DFT results

amorphous InGaZnO4 (cooled at 270 K/ps), Zn atom (bonded to 5 O; 2.94 Å from the defect) at interstitial H (charge -1; as H on metal; nearest metals Ga at 1.6 Å, Zn at 3.0 Å, In at 3.0 Å, Zn at 3.1 Å and Ga at 3.2 Å) | r2SCAN (remark: such values missed their lab check; a learned potential made the glass; usually not the lowest form at this charge; includes a lasting rearrangement of the glass) | C_Q(⁶⁷Zn): -24.6 MHz | η (EFG): 0.32